DFT results

r2SCAN meta-GGA predicts that YNiCu [Cmcm] has a formation energy of -0.29 eV/atom. the study of adsorption in HSE06 (starting from r2SCAN's structures) predicts that the (111) surface of Sr2Fe2O5 [Fmmm] has an adsorption energy of OH by HSE06 of -0.74 eV.